{"formula": "NbNi3", "sg": "R-3m", "xc": "PET-OMat-S (machine-learned potential)", "compression modulus [GPa]": 211}
{"formula": "Na2Li2ZrO4", "sg": "C2/m", "xc": "MACE-MPA-0+D3(BJ) (machine-learned potential)", "compression modulus [GPa]": 70}
{"formula": "Ag2HfCl6", "sg": "P-31m", "xc": "rVV10", "compression modulus [GPa]": 20}
{"formula": "MgPd2Zn", "sg": "P4/mmm", "xc": "PET-OMat-S (machine-learned potential)", "compression modulus [GPa]": 116}
{"formula": "In4GaAs2Sb3", "sg": "Imm2", "xc": "PET-OMat-S (machine-learned potential)", "compression modulus [GPa]": 42}
{"formula": "NiPt7Sn8", "sg": "P-3m1", "xc": "PBEsol", "compression modulus [GPa]": 145}
{"formula": "Ba6Sc3AlO12", "sg": "Amm2", "xc": "SevenNet-0 (machine-learned potential)", "compression modulus [GPa]": 91}
{"formula": "BeZnS2", "sg": "I-42d", "xc": "PBEsol", "compression modulus [GPa]": 88}